Calculated properties

Within r2SCAN+rVV10, the reaction Si-O + HBr → Si-Br + H-O of one molecule with one Si-O bond in non-crystalline SiO$_2$ (in the product state after cleavage of one typical Si–O bond (length 1.61 Å, Si–O–Si angle 158°, Si center bound to 4 O, departing O to 2 Si)) (remark: a learned potential made the glass) is found to have a r(Si_attacked–O_leaving) of 3.34 Å, a d(Si–Br) between the attacked atom and the Br from the molecule of 2.22 Å, an interatomic distance between the reacting molecule's Br and the migrating H of 2.36 Å and an O(leaving)–H(transferred) distance of 0.96 Å.
Within r2SCAN+rVV10, the reaction Si-O + HBr → Si-Br + H-O of one molecule with one Si-O bond in porous organosilicate glass (SiCOH) with two methyl groups to three Si (modelled as Si27C18O45H54) (at one 1.63 Å bond picked for a low product, with the attacked Si bonded to 3 O and 1 C, and the leaving O to 2 Si at an angle of 151° to the bond, at the transition state) (remark: the glass is a bond-switching model) is found to have a r(Si_attacked–O_leaving) of 1.92 Å, a d(Si–Br) between the attacked atom and the Br from the molecule of 2.55 Å, an interatomic distance between the reacting molecule's Br and the migrating H of 2.18 Å and an O(leaving)–H(transferred) distance of 0.99 Å.